First-principles data

According to GW (G₀W₀@HSE06), CaZn2PBr3 (space group Pm) has a calculated direct band gap of 3.644 eV.